Computed values

Calculations on Hf4Zr3ScAl12 (P1, triclinic) with vdW-DF3-opt2 (remark: doubtful: it includes the strain energy of another functional's geometry) yield an enthalpy of formation of -0.44 eV per atom.
Calculations on YNiIn2 (Cmcm, orthorhombic) with optB86b-vdW (remark: doubtful: it includes the strain energy of another functional's geometry) yield an enthalpy of formation of -0.48 eV per atom.
Calculations on CeNiSb2 (P4/nmm, tetragonal) with HSE06 (remark: doubtful: it includes the strain energy of another functional's geometry) yield an enthalpy of formation of -0.85 eV per atom.
Calculations on Pt6Cu8SnPb (P-1, triclinic) with r2SCAN+rVV10 (remark: doubtful: it includes the strain energy of another functional's geometry) yield an enthalpy of formation of -0.15 eV per atom.
Calculations on TiAu3Zn3 (R-3, rhombohedral) with MACE-MPA-0 (machine-learned potential) yield an enthalpy of formation of -0.20 eV per atom.
With r2SCAN, we obtain for Ca6Sc2N2Bi3Sb (C2, monoclinic) an enthalpy of formation of -1.29 eV per atom.
With PBEsol, we obtain for ordered Cs0.8K0.2Au (P4/mmm, tetragonal) an enthalpy of formation of -0.19 eV per atom.
With r2SCAN, we obtain for CaPd4Ga6 (P-6m2) an enthalpy of formation of -0.60 eV per atom.